Computed values

With RPBE//rev-vdW-DF2, we obtain for the reaction HCl* → Cl* + H* on Si-terminated NbSi$_2$(10$\bar{1}$2) precovered with 13.7 O per nm² (surface cell area 1.53 nm²) (remark: the surface itself rearranges; the layer rearranges into a lower form than its reference; the layer has a lower arrangement that the search missed; counts from the reactant's rearranged layer; the top may be too high, as its layer is in a higher form than the reactant's; may include a further rebuilding of the surface; a lower path, on which other bonds change too, may exist; no saddle, as the path falls straight to the products) a maximum energy along the proposed path relative to the separately adsorbed products of 2.29 eV.

Calculations on wurtzite Al$_{0.75}$Sc$_{0.25}$N co-doped with Mg (8.33% of cation sites) and Zr (8.33% of cation sites) (zero stress, single Al$_{28}$Sc$_{12}$Zr$_4$Mg$_4$N$_{48}$ SQS, lowest-energy unconstrained switching path found, 48 f.u. reversed) with HSE06 on r²SCAN+rVV10 geometries (remark: not checked against measurements) yield a polarization switching barrier of 44.6 meV per formula unit.